At the r²SCAN level, Co3AuSn2 (10-10) (No. 164) (d_slab = 11.2 Å) shows a mean nearest-neighbour distance of 2.613 Å, a film thickness t from the outermost nuclear positions of 10.35 Å and a closest atom–atom distance of 2.543 Å.

According to HSE06, SnGeTe2 (010) (No. 8) (d_slab = 10.7 Å) has a theoretical lowest direct bandgap of 0.836 eV.

According to HSE06, Va_Y (q = 0) in NaYCoWO6 (No. 4) (40-atom supercell, referenced to the pure elements) (remark: doubtful: it includes the strain energy of another functional's geometry) has a defect formation enthalpy ΔH_f of 11.37 eV.

At the r²SCAN+D3(BJ)-ATM level, a sheet of GaBNP (C2/m) (2 layers) shows a theoretical lowest direct bandgap of 2.413 eV.

According to r²SCAN, In_Na (q = 0) (5-fold site) in Na2In2SiS6 (No. 9) (44-atom supercell, referenced to the pure elements) has a defect formation enthalpy ΔH_f of 2.26 eV.

At the SOGGA level, Sr3Au2Sn (101) (No. 123) (d_slab = 3.6 Å) (remark: doubtful) shows an electronic DOS in a window of about ±0.2 eV centered on the Fermi energy of 0.650 states/eV per atom.

According to SevenNet-l3i5+D3(BJ) (machine-learned potential), In2SeS (No. 187) has a Voigt–Reuss–Hill shear modulus of 12.74 GPa, an E_VRH of 33.99 GPa, a single-crystal elastic constant C11 of 68.40 GPa, a single-crystal elastic constant C12 of 35.39 GPa, a single-crystal elastic constant C13 of 16.31 GPa and a single-crystal elastic constant C33 of 46.30 GPa.

According to PBEsol, As_Ge (site 3 of 5) in SnGe5Si8 (No. 44) (on 1 of 10 sublattice sites) (remark: doubtful) has a substitutional energy of 0.48 eV.